{"formula": "BaSrSi", "sg": "No. 129", "xc": "r2SCAN", "mean Bader basin volume (Ba) [Å³]": 35.1, "mean Bader basin volume (Sr) [Å³]": 22.3, "mean Bader basin volume (Si) [Å³]": 54.4}
{"formula": "Sc₄Rh₂CuIn", "sg": "No. 166", "xc": "r2SCAN", "mean Bader basin volume (Sc) [Å³]": 11.1, "mean Bader basin volume (Rh) [Å³]": 27.3, "mean Bader basin volume (Cu) [Å³]": 20.1, "mean Bader basin volume (In) [Å³]": 25.4}
{"formula": "ordered Mg₀.₅Zn₀.₅SO₄", "sg": "No. 14", "xc": "r2SCAN", "mean Bader basin volume (Mg) [Å³]": 4.8, "mean Bader basin volume (Zn) [Å³]": 9.3, "mean Bader basin volume (S) [Å³]": 3.4, "mean Bader basin volume (O) [Å³]": 14.5}
{"formula": "Zr2Ga2Al", "sg": "C2/m", "xc": "r2SCAN", "mean Bader basin volume (Zr) [Å³]": 16.5, "mean Bader basin volume (Ga) [Å³]": 22.8, "mean Bader basin volume (Al) [Å³]": 12.8}